compound	space group	system	method	theoretical band gap [eV]	experiment
MgIn₂GeO₆	P-6m2	-	r2SCAN	0.42	-
hafnium platinum silicide (HfPt₆Si₆)	P6/mmm	-	PBE	0.00	-
Mg₂HfGeO₆	R3	under 4 GPa pressure	PBEsol	4.48	-
ordered Mg₀.₇₅Zn₀.₂₅Se	P3m1	-	r2SCAN	2.54	-
GeSiN2O	P21	+2.25% biaxial strain in the (100) plane, other dimensions held	HSEsol	4.71	-
Ga₂B₃P₅	Imm2	-	PBE	0.38	-
SnSb2Te4	I-4m2	-	B3LYP	0.00	-
ScGa2B3N6	Cm	-	LDA	2.40	-
ordered LiTa₀.₅Nb₀.₅O₃	R3	-	LDA	3.48	-
WZ AlAs	-	-	PBE+D3(BJ)	1.79	AlAs (zincblende, F-43m): band gap = 2.13 eV (300 K, indirect)
potassium bismuth hafnium oxide (KBiHf₂O₆)	Pmm2	uniaxial strain ε = -3% along [010]	HSE06@PBE	4.93	-
ZrPtS4	P2/m	-1.5% uniaxial strain along [010]	HSE03	1.13	-
YScIn2N4	Cm	+2% biaxial strain in the (100) plane, other dimensions held	revTPSS	0.88	-
strontium tin fluoride (SrSnF₄)	R-3m	-	MS2	3.51	-
CdI2-type MgI₂	P-3m1	+0.8% (0001) biaxial strain	GW (G₀W₀@PBE)	5.15	-
yttrium gallium nitride (YGaN₂)	P3m1	+1.2% (0001) biaxial strain	HSE06	1.88	-